DFT results

At the SevenNet-l3i5 (machine-learned potential) level, LuCoH6 (space group R-3m, rhombohedral) shows a bulk modulus B of 113 GPa. At the r2SCAN level, WPt2 (space group I4/mmm, tetragonal) shows a lowest optical-branch frequency at the BZ center (negative for an imaginary mode) of 62.32 1/cm. At the HSE06 level, PdSb2 (space group Pnnm, orthorhombic) ([010] axis strained uniaxially by -2.4%) shows a calculated electronic band gap of 0.00 eV. Experiment gives unstrained PdSb2 (Pa-3) a band gap of 0 eV (a metal, no gap). According to SOGGA11, TaNb6In (space group Pm-3, cubic) has an atomic volume of 18.6 Å^3/atom. At the HSE12s level, VMoC2 (space group R3m, rhombohedral) shows an atomic volume of 9.4 Å^3/atom. At the HSE06 level, Cd2HgS2Te (space group Imm2, orthorhombic) (+3% (010) biaxial strain) shows a calculated E_g (direct) of 0.902 eV, a strain energy of 13.39 meV per atom and a mean in-plane normal stress in the tension-positive convention of 2.481 GPa. According to HSE06, ordered CdS0.6Te0.4 (space group I-4m2, tetragonal) has a calculated electronic band gap of 1.37 eV. When CdS0.6Te0.4 (alloy) is measured, the optical gap is 1.54 eV (film, direct allowed transition, Tauc plot). According to mBEEF, LiPbN (space group P63mc, hexagonal) has an atomic volume of 16.9 Å^3/atom. At the SevenNet-l3i5 (machine-learned potential) level, TiNi2B2 (space group I4/mmm) (remark: without LO-TO splitting) shows a highest Γ-point phonon frequency of 873 1/cm. According to MS1, RuRhAl2 (space group Fm-3m) (on the lattice of RuNiAl2) has an average DOS within approximately ±0.2 eV of the Fermi level of 0.240 states/eV per atom and a mean Fermi velocity ⟨v_F⟩ of 9.526 10⁵ m/s. According to HSE06, Sr4SnSe5 (space group R-3m, rhombohedral) has a ρ of 4.739 g cm⁻³, a ⟨d_NN⟩ of 3.112 Å, an a of 4.407 Å, a c lattice constant of 53.99 Å and an average Se-site bond length (6 nearest neighbors) of 3.117 Å. At the PBEsol level, TiPdAu (space group I4mm) (-1% biaxial strain in the (110) plane) shows an atomic volume of 15.4 Å^3/atom. According to HSE06, BiSO3F (space group P21/m, monoclinic) has a calculated electronic band gap of 4.56 eV. At the rMGGAC level, InMnVCl6 (space group P312, trigonal) shows a total magnetic moment per atom of 0.78 μB/atom. At the MS1 level, ScGe2TaO6 (space group Amm2, orthorhombic) shows an average electron effective mass of 0.59 m_0. According to PET-OMAD-S (machine-learned potential), Al3BN2P2 (space group P-4m2, tetragonal) has a lowest optical-branch frequency at the BZ center (negative for an imaginary mode) of 156.2 1/cm, an average lattice thermal conductivity at room temperature of 99.56 W m-1 K-1, an in-plane (⊥ c) lattice thermal conductivity at room temperature of 112.2 W m-1 K-1, a phonon thermal conductivity along the c-axis at room temperature of 74.19 W m-1 K-1 and a lattice thermal conductivity (κ_xx + κ_yy + κ_zz)/3 at room temperature with one isotope per element of 100.4 W m-1 K-1.